Calculated properties

Si(100)-(2×1), with one OH and one H on each dimer, and every OH on the same side of the row, Si atom (in SiH3; bonded to 3 H, and to O of the surface) of reacted Si2H6 (split into SiH3 (on Si) and H4OSi (with OH from the slab, with no bond to the surface)), coverage 0.85 per nm² by HSE06 ΔSCF on r2SCAN+rVV10 geometries (remark: its lab check passed, but had no case like this; other products may be lower) -> core-level Si 2p3/2 binding energy (from the vacuum level of the adsorbate-free surface, calibrated to one measured line) 105.84 eV, core-level Si 2p3/2 binding-energy shift (relative to the substrate's own line) 2.16 eV
amorphous In-Zn oxide (In:Zn = 1:1), O atom (bonded to 2 In and 2 Zn; 2.77 Å from the defect) at an O vacancy holding one H (charge -1; as H on metal; the missing O was bonded to 2 In and 1 Zn; nearest metals In at 1.6 Å, In at 1.8 Å, Zn at 2.3 Å, In at 3.2 Å and In at 3.3 Å) by DFT-r2SCAN (remark: such values missed their lab check; a learned potential made the glass; the structure isn't a minimum in HSE06; it may ionize in a larger cell; metals trap two of the electrons, and in HSE06 such forms are almost never as stable as charge +1) -> quadrupole coupling C_Q of ¹⁷O 2.76 MHz, field-gradient asymmetry η 0.53
second intermediate in the aqueous cleavage of the Si-O bond of Si(OH)3-OB(OH)2 (a cluster model of borosilicate glass) by HF2⁻, 3 further explicit waters, etchant at 1 mol/L, associative path; at this point: adduct by ωB97M-V/SMD//B3LYP-D4 -> Si-O Wiberg bond order (bond to the leaving group) 0.32, intrinsic atomic orbital charge on the central Si 1.94 e, intrinsic atomic orbital charge on the leaving O -0.73 e, Si-F Wiberg bond order (new bond) 0.53
neutral F atom interacting with a neutral Tc atom in vacuum, lowest electronic state found, relative to the separate atoms by scalar-relativistic Hartree-Fock (remark: not checked against measurements) -> interaction energy (0.2 Å apart) 7374.2 eV, interaction energy (0.25 Å apart) 4596.2 eV, interaction energy (0.3 Å apart) 2993.4 eV, interaction energy (0.35 Å apart) 2036.6 eV, interaction energy (0.4 Å apart) 1442.7 eV, interaction energy (0.45 Å apart) 1054.7 eV
clean molybdenum (110) surface, reaction [C6H17N2Si]* + Mo(CO)6 → [C6H17N2Si]Mo(CO)5* + CO at a full inhibitor layer of bis(dimethylamino)dimethylsilane (bound by SiMe2(NMe2)2 → SiC6H17N2* + ½ H2; 2.0 per nm²), 1.54 nm² cell by rev-vdW-DF2//r2SCAN+rVV10 (remark: not checked against measurements; an unconfirmed saddle; other bonds change too) -> transition-state energy (relative to the separated reactants) 1.68 eV, activation barrier (from the adsorbed state) 2.11 eV
amorphous Si$_{3}$N$_{4}$ with surface densities of 4.3 NH$_{2}$ and 4.3 NH per nm², bis(acetylacetonato)dioxomolybdenum adsorbed, 2.33 nm² cell, gas at 10 Pa by transition-state theory on HSE06-D3(BJ)//r2SCAN+rVV10 (remark: not checked against measurements; one patch of a glass that a learned potential made; the slab has a lower form) -> log10 of the equilibrium fractional coverage by the intact molecule, ignoring reactions (250 °C) -3.3
TiN(111) slab capped by a complete O plane in place of the next N plane, with one O–H bond per three capping O atoms, Ga atom (bonded to 3 C, and to O of the surface) of intact adsorbed GaEt3, coverage 1.08 per nm² by r2SCAN ΔSCF on r2SCAN+rVV10 geometries (remark: not checked against measurements; an idealized termination; the hole is probably overscreened in this small cell) -> core-level Ga 2p3/2 binding-energy shift (relative to Ga bonded to 3 C in gaseous GaEt3, after adding the adsorbate-free surface's work function) -2.63 eV, final-state (screening) part of the Ga 2p3/2 shift (relative to Ga bonded to 3 C in gaseous GaEt3, after adding the adsorbate-free surface's work function) -1.51 eV
non-crystalline InGaZnO$_{4}$ formed by cooling at 3 kelvin per picosecond, Ga atom (neighbours O at 1.84, 1.87 and 1.89 Å; H at 1.52 Å; nearest metal Zn at 2.97 Å; 1.52 Å from the defect) at an O vacancy holding one H (charge -1; as H on metal; the missing O was bonded to 1 In, 1 Ga and 2 Zn; nearest metals Ga at 1.2 Å, Ga at 1.7 Å, Ga at 2.8 Å, Zn at 3.0 Å and In at 3.3 Å) by DFT-r2SCAN (remark: such values missed their lab check; a learned potential made the glass; it may ionize in a larger cell; metals trap two of the electrons, and in HSE06 such forms are almost never as stable as charge +1) -> quadrupole coupling C_Q of ⁷¹Ga -28.2 MHz, field-gradient asymmetry η 0.85
gas-phase dissociative electron attachment e⁻ + Rh(acac)(C4H6) → Rh(C4H6)⁻ + acac, acac: acetylacetonato, ligand: butadiene by B2GP-PLYP-D3(BJ)//ωB97X-D3(BJ) (remark: not checked against measurements; a ground state's spin is unsure) -> thermochemical threshold energy at 0 K 3.88 eV
amorphous Al2O3 with 7.2 OH per nm², reaction Mo(MeCp)(CO)2(NO) → Mo(MeCp)(CO)(NO)* + CO (Mo(MeCp)(CO)2(NO) = dicarbonyl(methylcyclopentadienyl)(nitrosyl)molybdenum) at a full inhibitor layer of aniline (bound by aniline + OH* → C6H6N* + H2O; 4.5 per nm²), less one molecule per cell,, 1.11 nm² cell, gas at 10 Pa by transition-state theory on r2SCAN+rVV10 (remark: not checked against measurements; a higher saddle may lie on the way; from a constrained structure, not a true saddle; one patch of a glass that a learned potential made; the constraint may raise the top; the slab has a lower form; the true top may be higher; with estimated vibrations) -> log10 of the prefactor of the reaction from the adsorbed state in s⁻¹ (250 °C) 11.3, log10 of the rate constant of the reaction from the adsorbed state in s⁻¹ (250 °C) -22.5
clean copper (100) surface, reaction MoF6 → MoF5* + F*, 1.01 nm² cell, gas at 10 Pa by transition-state theory on rev-vdW-DF2//r2SCAN+rVV10 (remark: this method missed its lab check on sticking probabilities) -> Arrhenius activation energy of the reaction from the adsorbed state (250 °C) 1.11 eV, log10 of the rate constant of the reaction from the adsorbed state in s⁻¹ (250 °C) 0.9, log10 of the reverse rate constant in s⁻¹ (250 °C) 8.1, log10 of the forward rate per site in s⁻¹, ignoring the reverse reaction (250 °C) -0.1
amorphous In-Ga-Zn-O (In:Ga:Zn = 5:1:3), In atom (bonded to 6 O; 3.43 Å from the defect) at an O vacancy (charge +2; the missing O was bonded to 2 In and 1 Zn; nearest metals Zn at 2.0 Å, In at 2.4 Å, In at 2.5 Å, In at 3.4 Å and In at 3.5 Å) by DFT-r2SCAN (remark: such values missed their lab check, which had only other elements; a learned potential made the glass) -> quadrupole coupling C_Q of ¹¹⁵In 188 MHz, field-gradient asymmetry η 0.07
hafnia (P2$_{1}$/c), baddeleyite structure, axes a < b < c, β = 100°, in shear on (011) along [-100], other stresses relaxed by DFT-PBEsol -> true shear stress (at 16.3% shear strain) 16.7 GPa, true shear stress (at 16.9% shear strain) 16.8 GPa, true shear stress (at 17.5% shear strain) 16.2 GPa, true shear stress (at 21% shear strain) 8.34 GPa
surface-bound Ti(N(CH$_{3}$)$_{2}$) on the silicon/titanium-terminated (0001) facet of Ti$_{5}$Si$_{3}$ by rev-vdW-DF2 (remark: the program warned about an electronic state) -> shortest bond from adsorbate Ti to surface Ti 2.55 Å, shortest bond from adsorbate Ti to surface Si 2.56 Å, shortest bond from adsorbate N to surface Ti 2.19 Å, shortest bond from adsorbate C to surface Ti 2.51 Å, shortest bond from adsorbate H to surface Ti 2.02 Å, Ti-N bond length within the adsorbate 2.10 Å
amorphous In-Ga-Zn oxide (In:Ga:Zn = 1:2:1), O atom (neighbours Ga at 1.85 Å (which has 4 O), Ga at 1.87 Å (4 O), Zn at 1.99 Å (3 O); 2.55 Å from the defect) at an O vacancy (charge 0; the missing O was bonded to 1 In, 2 Ga and 1 Zn; nearest metals In at 1.4 Å, Ga at 1.8 Å, Zn at 2.5 Å, Ga at 2.5 Å and Ga at 3.5 Å) by LAK ΔSCF on r2SCAN geometries (remark: not checked against measurements; a learned potential made the glass) -> core-level O 1s binding-energy shift (relative to its element's mean in the defect-free film) 0.39 eV
wurtzite BeO (P63mc), interstitial H, in the lowest form on its migration path by DFT-HSE06 (remark: a rival form or path lies close; not checked against measurements) -> relaxation volume (charge +1, Fermi level at the valence band top) 4.6 Å³, relaxation volume (charge +1, Fermi level at the conduction band bottom) 12.6 Å³
solid Ru(cod)(C7H5F3) (C7H5F3 has SMILES FC(F)(F)c1ccccc1), molecular crystal, space group P212121, 4 formula units per primitive cell by r2SCAN-D4//rev-vdW-DF2 (remark: the same calculation in rev-vdW-DF2 missed its lab check on differences between like compounds) -> static sublimation energy (no vibrations) 99.9 kJ/mol, sublimation enthalpy at 298 K (estimated as the static energy minus 2RT) 94.9 kJ/mol, D4 dispersion part of the static sublimation energy 64.1 kJ/mol
gaseous HfCl2(OiPr)⁺, singlet, cation of: dichloro(isopropoxo)hafnium by ωB97X-D3(BJ) -> zero-point energy 2.756 eV
zincblende cadmium sulphide, Cr at an interstitial site (Cr$_{i}$) by DFT-r2SCAN -> Bader charge of the Cr atom (defect charge +3) 1.34 e, Bader charge of the Cr atom (defect charge +2) 1.15 e, Bader charge of the Cr atom (defect charge +1) 0.84 e
clean ruthenium (0001) surface, reaction Ti(NMe2)4 → C8H23N4Ti* + H* (by C-H scission; Ti(NMe2)4 = tetrakis(dimethylamido)titanium) at a full inhibitor layer of acetic acid (bound by AcOH → C2H3O2* + ½ H2; 7.6 per nm²), less one molecule per cell,, 1.57 nm² cell by r2SCAN+rVV10 -> Bader charge of the reacting Ru atom at the transition state 0.07 e, Bader charge of the reacting C atom at the transition state 0.55 e, Bader charge of the reacting H atom at the transition state -0.19 e
the reaction C2H5* → CH3* + CH2* on Al/Ir-terminated IrAl(110) by rev-vdW-DF2 (remark: this method missed its lab check) -> activation barrier from the adsorbed reactant 1.54 eV
vacant O site in amorphous In–Ga–Zn oxide (In:Ga:Zn = 1:1:2), 162-atom sample no. 4 by HSE06 (relaxed in HSE06) (remark: a learned potential made the glass; not checked against measurements; corrected for the glass's own relaxation) -> long-range migration barrier from the deepest site (charge +2) 1.07 eV
Ge-doped wurtzite Zn$_{0.67}$Mg$_{0.33}$O with Ge on 2.08% of cation sites and charge-compensating vacancies on 2.08% of cation sites, stress-free, one quasi-random Zn30Mg16GeO48 cell by r2SCAN+rVV10 -> mean Born effective charge of Zn (perpendicular to c) 2.01 e, mean Born effective charge of Zn (along c) 2.05 e, mean Born effective charge of Mg (perpendicular to c) 1.89 e, mean Born effective charge of Mg (along c) 1.97 e, mean Born effective charge of Ge (perpendicular to c) 3.21 e, mean Born effective charge of Ge (along c) 3.28 e
a-In-Zn-O (cation ratio In:Zn = 1:3), Zn atom (bonded to 4 O; 3.94 Å from the defect) at an O vacancy (charge 0; the missing O was bonded to 3 In and 1 Zn; nearest metals In at 2.0 Å, In at 2.0 Å, In at 2.7 Å, Zn at 2.7 Å and Zn at 2.9 Å) by LAK on r2SCAN geometries (remark: such values missed their lab check; a learned potential made the glass; it may ionize in a larger cell) -> quadrupole coupling C_Q of ⁶⁷Zn -11.8 MHz
cubic MgO (110) slab model (rock salt, Fm-3m, 10 cation layers, no substrate), bare by r2SCAN+rVV10 (remark: not checked against measurements; the k-mesh can miss a band edge) -> electron affinity (from the bulk band edge, mean of both faces) 0.06 eV
electron-impact ion-pair formation from gas-phase Ca(O$_{2}$CH) giving Ca⁺ + O$_{2}$CH⁻ by ωB97M-V//ωB97X-D3(BJ) (remark: not checked against measurements) -> thermochemical threshold energy at 0 K 7.26 eV
wurtzite GaN with As on 2.08% of the anion sites, stress-free, Ga48N47As cell by r2SCAN+rVV10 (remark: not checked against measurements) -> longitudinal sound speed along c at open circuit 8.07 km/s
gas-phase reaction AuMe(PF3) → AuMe + PF3 by a collision-limit estimate on r2SCAN-D4//PBE0-D3(BJ) (remark: not checked against measurements) -> log10 of an upper bound on the high-pressure rate constant in s⁻¹ (200 °C) 0.7, log10 of an upper bound on the high-pressure rate constant in s⁻¹ (300 °C) 3.7, log10 of an upper bound on the high-pressure rate constant in s⁻¹ (400 °C) 5.8
dissociation of adsorbed RhCl$_{2}$ into adsorbed RhCl and Cl on O-precovered Rh(111) (9.9 O atoms per nm²), 1.01 nm² cell by harmonic transition-state theory on optB88-vdW//rev-vdW-DF2 (remark: the same calculation in rev-vdW-DF2 missed its lab check on clean surfaces' barriers; the layer rearranges into a higher form than its reference, and a lower one may exist; the barrier may be too high, as the path starts above the reactants' lowest state; the search may have missed a lower arrangement of the layer; no saddle, and the path may rise further) -> log10 of the forward rate constant in s⁻¹ (200 °C) 7.5, log10 of the forward rate constant in s⁻¹ (300 °C) 8.5, log10 of the forward rate constant in s⁻¹ (400 °C) 9.3, log10 of the backward rate constant in s⁻¹ (300 °C, per site at unit coverages) 12.5
gaseous Zn(Me-amd)2, name: bis(N,N'-dimethylacetamidinato)zinc by ωB97M-V//ωB97X-D3(BJ) -> change in the cation's energy on relaxing from the neutral's geometry -0.20 eV
gas-phase dissociation SnCl(OMe)⁻ → SnCl⁻ + OCH3 by ωB97M-V//ωB97X-D3(BJ) (remark: not checked against measurements) -> dissociation energy at 0 K 3.16 eV
zinc blende Al0.67Sc0.33N with Ga on 25% of the cation sites, stress-free, one quasi-random Al20Sc16Ga12N48 cell by r2SCAN+rVV10 (remark: the same calculation in HSE06 missed its lab check) -> theoretical band gap (counting any defect levels) 3.33 eV